Calculated properties

Formula	Symmetry	System	Method	Remark	Result
PdNi	#59	no spin	r²SCAN	-	calculated E_gap 0.00 eV
TiCo₂Ni	#123	-	r²SCAN	doubtful	electronic density of states near the Fermi level (within about 0.2 eV) 0.599 states/eV per atom; average Fermi velocity 2.960 10⁵ m/s; spin polarization near EF -86.35 %; largest on-site spin moment 1.226 Bohr magnetons
InAlPAs	#25	+3.6% shear strain between [100] and [010]	PBEsol	-	average distance from each atom to its closest neighbor 2.485 Å; shortest center-to-vertex distance in the P coordination polyhedron 2.400 Å; first-shell P bond distance (max.) 2.539 Å
LaCu₂In	#225	-4.5% uniaxial strain along [111], other dimensions held	PBEsol	without LO-TO splitting	top zone-centre optical mode 170 cm^-1